DFT results

PBEsol ΔSCF on r2SCAN+rVV10 geometries gives a surface Cu atom (bonded to 9 Cu, and to Co of the adsorbate; level with the adsorbate-free surface's top heavy atom) beside intact adsorbed CoCp(CO)2 on bare (111)-oriented copper surface (adsorption density 1.14 nm⁻²) (remark: its lab check passed, but had no case like this) a core-level Cu 2p3/2 binding energy (from the Fermi level, calibrated to one measured line) of 932.60 eV and a core-level Cu 2p3/2 binding-energy shift (relative to the substrate's own line) of -0.22 eV.